Formula & Symmetry & System & Functional & Remark & Result \\
\hline
IGZO (ZnInGaO4) & R3m & Pt_Ga, ordered cell, defect charge -1, Pt in a relaxed off-center position, no phonon scattering by free carriers, direction-averaged & PBEsol (partly with r2SCAN force constants) + T-matrix and Boltzmann transport & the same calculation in r2SCAN missed its lab check on dopants that give free carriers; the defect's scattering is probably a little low; the real, disordered material conducts heat much less well & κ_lat(300 K) at a defect concentration of 1×10¹⁷ cm⁻³ 22.7 W/(m·K); phonon thermal conductivity at 300 K and a defect density of 1 × 10¹⁸ cm⁻³ 22.6 W/(m·K); κL at 300 K with 1 × 10¹⁹ defects/cm³ 21.4 W/(m·K); κph (T = 300 K, N_def = 1 × 10²⁰ cm⁻³) 16.0 W/(m·K); lattice thermal conductivity κL (300 K, 1e21 defects/cm³) 8.22 W/(m·K) \\
the gas-phase reaction Mo(cyclo[CH2CHCHCHCHCHCH])(CO)2 + Si(CH3)(OSiH3)3 → Mo(cyclo[CH2CHCHCHCHCHCH])(Si(OSiH3)3)(CH3)(CO)2 & - & second reactant: a molecular model of a methyl; surface modeled: a low-k organosilicate & r2SCAN-D4//ωB97X-D3(BJ) & not checked against measurements & enthalpy of activation at 298 K (singlet pathway, from separated reactants) 14.7 kJ mol⁻¹ \\
amorphous gallium-zinc oxide (1:2 Ga:Zn) & - & O atom (bonded to 1 Ga and 3 Zn at 1.84 to 2.09 Å) (the lower in coupling of 2 such), quenched sample no. 3, free of defects & r2SCAN & such values missed their lab check; a learned potential made the glass; the sign means little, as η is near 1 & ¹⁷O quadrupolar coupling constant C_Q 2.14 MHz; electric-field-gradient (EFG) asymmetry η 0.91 \\
initially bare Al(100), then modified (added Cl: 12.6 per nm²) & - & recoil ejection of AlCl from the surface, kick along the outward normal to the group fragment of 1 Al and 1 Cl as a whole with ligands that it shared with its neighbours, which has 4 Al-Al and 1 Cl-Al bonds to the surface and whose Al lies 3.74 Å below the highest atom, 1.27 nm² cell at 0 K & r2SCAN molecular dynamics & this method missed its lab check on differences between elements' cohesive energies; it passes close to another atom; the threshold for a recoil of one of its atoms alone could be quite different & recoil energy threshold 5.77 eV; recoil-threshold to frozen-atom-removal energy ratio 1.52 \\
HCOOH* → COOH* + H* on Ru(0001) at a DMBD precoverage of 1.3 nm⁻² & - & 1.59 nm² cell, dmbd: 2,3-dimethylbutadiene & rev-vdW-DF2 & - & C-H separation at the saddle point for the dissociating bond 1.36 Å; imaginary frequency of the transition state (magnitude, rigid slab) 318 cm⁻¹; net atomic Bader charges summed over the adsorbate in the transition state -0.60 e; ZPE correction to the forward barrier -0.13 eV \\
wurtzite GaN & P63mc & Fe on Ga's site next to a vacancy of N, in its lowest form at each charge & HSE06 & not checked against measurements & Fermi level above EV at which the stable charge state changes between 0 and -1, for a hydrostatic volume change of -1.5% 2.620 eV; Fermi level above EV at which the stable charge state changes between 0 and -1, for a hydrostatic volume change of +1.5% 2.726 eV; CTL (0/-1) referenced to the valence band edge, -2% in-plane biaxial strain on (001) 2.699 eV; CTL (0/-1) referenced to the valence band edge, +2% in-plane biaxial strain on (001) 2.518 eV; CTL (0/-1) from the valence band edge at -1% strain, [100] uniaxial loading, most favourable orientation 2.637 eV; CTL (0/-1) from the valence band edge at +1% strain, [100] uniaxial loading, most favourable orientation 2.631 eV \\
elemental silicon (Si) & - & S_Si–Pt_Si, charge +1, spin 1/2, about C1 symmetry, nucleus: Pt with 3 Si at 2.33 to 2.35 Å and 1 S at 2.45 Å, part of the defect and with the most spin & HSE06 & transition-metal guests' couplings missed their lab check; much of the isotropic part may be the PAW potential's error; the orbital term is left out, and may be large & isotropic hfcc for ¹⁹⁵Pt -298 MHz \\
reaction Rh(acac)(CO)2* → Rh(CH3C(O)CHC(CH2)O)(CO)2* + H* on Rh(111) precovered with 15.9 Zn per nm² & - & 1.57 nm² cell, acac: acetylacetonate & RPBE//rev-vdW-DF2 & the reactant is unbound in this method, so this means little & barrier height from the adsorbed reactant to the transition state 2.04 eV \\
amorphous InGaZnO_x (In/Ga/Zn molar ratio 3/2/1) & - & O atom (bonded to 2 In, 1 Ga and 1 Zn at 1.91 to 2.40 Å), quenched sample no. 3, free of defects & r2SCAN & such values missed their lab check; a learned potential made the glass & ¹⁷O quadrupolar coupling constant C_Q 4.42 MHz; electric-field-gradient (EFG) asymmetry η 0.54 \\
AlN (0001) growth surface, 2×2, with N adatoms and H surface coverage & - & reaction Mg(C5H5)2(g) + H* → MgC5H5* + C5H6(g) (exchange with a surface group; the molecule's C atom bonds to the surface group's H atom, and the rest of the molecule stays on the surface) at a surface N adatom, 1.00 nm² surface cell & rev-vdW-DF2//r2SCAN+rVV10 & not checked against measurements; a higher saddle may lie on the way; the saddle covers only a later part of the step; the saddle covers only part of the step & ΔE‡_rev (adsorbed products) 0.59 eV \\
amorphous InGaZnO_x (In/Ga/Zn molar ratio 2/1/2) & - & O atom (bonded to 2 Ga and 2 Zn; 3.24 Å from the defect) at an O vacancy holding two H (charge +2; as one H on metal and a hydroxyl; the missing O was bonded to 3 In and 1 Zn; nearest metals Zn at 1.9 Å, In at 2.1 Å, In at 2.2 Å, Ga at 3.7 Å and In at 3.8 Å) & HSE06 on r2SCAN geometries & such values missed their lab check; a learned potential made the glass & ¹⁷O quadrupolar coupling constant C_Q 4.25 MHz \\
h-BN & P63/mmc & Be on B's site next to N on B's site, at the measured lattice, charge 0, spin 1/2, about Cs symmetry, nucleus: B with 3 N at 1.43 to 1.48 Å, 2.47 Å from the atom with the most spin & PBEsol on HSE06 geometries & - & isotropic hyperfine parameter a for ¹¹B -2.33 MHz; dipolar hyperfine coupling T of ¹¹B (A∥ = a_iso + 2T) 0.46 MHz; ¹¹B quadrupolar coupling constant CQ 3.14 MHz; integrated spin magnetization in the atom's Voronoi volume 0.014 electrons \\
rock-salt AlN co-doped with 8.33 at.% Be and 8.33 at.% Zr (cation basis) & - & stress-free, Al40Be4Zr4N48 SQS supercell, one configuration & r2SCAN & the same calculation in r2SCAN+rVV10 missed its lab check & total energy difference with respect to the wurtzite phase 313.4 meV per formula unit \\
bare rutile TiO2(110) & - & surface Ti atom (bonded to 4 O, and to 2 F of the adsorbate; 1.2 Å below the adsorbate-free surface's top heavy atom; Ti-O 1.82 to 2.00 Å, Ti-adsorbate F 1.87 to 2.13 Å) beside reacted MoF6 (split into F4MoO (with O from the slab, on O and Ti) and 2 × F (on Ti)), coverage 0.87 per nm² & PBEsol ΔSCF on r2SCAN+rVV10 geometries & its lab check passed, but had no case like this; its calibration, in a metal, may not carry over; other products may be lower; less sure, as electrons probably drifted into a level that the hole pulls down; less sure for a transition metal in a compound & EB(Ti 2p3/2) (adsorbate-free surface E_vac = 0, calibrated to one experimental line) 463.76 eV \\
SnS-type monolayer of Sn2SeTe (Sn and Se above, Sn and Te below) & - & undistorted form, lattice and atoms fully relaxed & r2SCAN & not checked against measurements & relative energy E_rel with the polar configuration as reference 74.44 meV per 4-atom cell \\
gas-phase reaction IrCl4 → IrCl3 + Cl & - & - & a collision-limit estimate on CCSD(T)//PBE0-D3(BJ) & not checked against measurements; a ground state's spin is unsure; a large T1 diagnostic; the program warned about an electronic state & upper limit of log10 k∞ (k∞ in s⁻¹) at 200 °C -6.3; upper limit of log10 k∞ (k∞ in s⁻¹) at 300 °C -2.3; upper limit of log10 k∞ (k∞ in s⁻¹) at 400 °C 0.6 \\